Computed values

Formula & Space group & Method & Volume [Å³/atom] \\
\hline
half-Heusler LiGaSn & F-43m & r2SCAN+rVV10 & 21.4 \\